Within r²SCAN, Tl2ZnBr4 (No. 4) is found to have an average volume per atom of 33.7 Å^3/atom. Within r²SCAN+rVV10, CsGeI2Br (Pm) is found to have a theoretical band gap E_g of 0.75 eV. InCrGeS4 (No. 10) was studied in r²SCAN, averaged at 300 K, where its average hole effective mass equals 0.48 m₀. NaSbSe2 (No. 15) (gap: HSE06, wavelength: 589, thickness: 500) was studied in r²SCAN with spin-orbit coupling, by independent particles and with the shift to HSE06's gap, where absorption reaches 1 per μm, where its photon energy at which the absorption coefficient reaches 1 μm⁻¹ with spin-orbit coupling equals 1.10 eV. Within r²SCAN+rVV10, CsIn2Bi2 (No. 139) is found to have a net spin moment of 0.00 μ_B/atom. LuHfC2 (R-3m) was studied in r²SCAN, where its enthalpy of formation equals -0.69 eV per atom. ordered W0.5Mo0.5Te2 (No. 187) was studied in rev-vdW-DF2, where its enthalpy of formation equals -0.15 eV per atom. Within r²SCAN, Li2MoRuAl4 (No. 123) is found to have a net spin moment of 0.00 μ_B/atom.